Simulation summary

r²SCAN run on tetragonal PtPd6Rh in P4/mmm finished: V/N = 14.9 Å^3/atom
r2SCAN+rVV10 run on Ba8Bi4H2O in I4/mmm finished: avg. Bader vol. (Ba) = 29.9 Å³, avg. Bader vol. (Bi) = 60.4 Å³, avg. Bader vol. (O) = 17.4 Å³, avg. Bader vol. (H) = 11.6 Å³